formula & symmetry & functional & result \\
\hline
Fr2NiO2 & I4/mmm & r2SCAN+U+rVV10 & sizes of spin moments (with spin-orbit coupling, Ni) 1.33 μB; sizes of spin moments (with spin-orbit coupling, O) 0.27 μB \\
MnPt5 & C2/m & r2SCAN & sizes of spin moments (with spin-orbit coupling, Mn) 4.08 μB \\
Os2O5 & C2/c & r2SCAN & sizes of spin moments (with spin-orbit coupling, Os) 0.67 μB \\
YbFeOSe & P63mc & r2SCAN & sizes of spin moments (with spin-orbit coupling, Fe) 2.81 μB \\
MgRh2Pt8 & C2/m & r2SCAN & sizes of spin moments (with spin-orbit coupling, Rh) 0.22 μB; net spin moment (with spin-orbit coupling) 0.85 μB per formula unit \\
Tl3PuSb2Te6 & C2/m & r2SCAN+rVV10 & sizes of spin moments (with spin-orbit coupling, Pu) 4.79 μB \\
Bi2FeF8 & C2/m & r2SCAN+U & sizes of spin moments (with spin-orbit coupling, Fe) 3.44 μB \\
KFeNp2S4 & Cmcm & r2SCAN & sizes of spin moments (with spin-orbit coupling, Fe) 2.89 μB; sizes of spin moments (with spin-orbit coupling, Np) 3.45 μB \\